[PET-MAD-S 1.6 (machine-learned potential)] MgHgZn3S5 (R3m, No. 160): lowest optical phonon at the zone centre (negative if imaginary) = 25.21 cm⁻¹